{"formula": "amorphous InGaZnO4 of low density (4.75 g/cm³)", "case": "Ga atom (bonded to 4 O; 3.83 Å from the defect) at interstitial H (charge +1; as a hydroxyl; nearest metals Ga at 2.4 Å, Ga at 2.6 Å, Zn at 2.7 Å, Zn at 2.9 Å and In at 3.2 Å)", "xc": "r²SCAN", "remark": "such values missed their lab check; a learned potential made the glass", "quadrupole coupling C_Q of ⁷¹Ga [MHz]": 23.6, "field-gradient asymmetry η": 0.84}